Computed values

gaseous TeCl(NHtBu) (name: (tert-butylamido)chlorotellurium) was studied in ωB97M-V//ωB97X-D3(BJ), where its Te(5p) character of the attached electron's orbital at the anion's equilibrium geometry equals 66 %, its N(2p) character of the attached electron's orbital at the anion's equilibrium geometry equals 17 %, its Cl(3p) character of the attached electron's orbital at the anion's equilibrium geometry equals 12 % and its rms radius of the added electron's orbital at the anion equilibrium geometry equals 2.0 angstrom.
gaseous Te(NEtMe)2 (name: bis(ethylmethylamido)tellurium) was studied in ωB97M-V//ωB97X-D3(BJ), where its Te(5p) character of the attached electron's orbital at the anion's equilibrium geometry equals 48 %, its N(2p) character of the attached electron's orbital at the anion's equilibrium geometry equals 36 %, its H(1s) character of the attached electron's orbital at the anion's equilibrium geometry equals 6 %, its weight of the relaxed anion's excess-electron orbital outside the span of the occupied free-atom shells equals 4 % and its rms radius of the added electron's orbital at the anion equilibrium geometry equals 2.2 angstrom.